NaCl-type SrS, under biaxial strain of +1.5% in the (111) plane
functional: LDA
energy relative to the unstrained cell: 3.530 meV/atom
mean in-plane stress, positive in tension: 1.440 GPa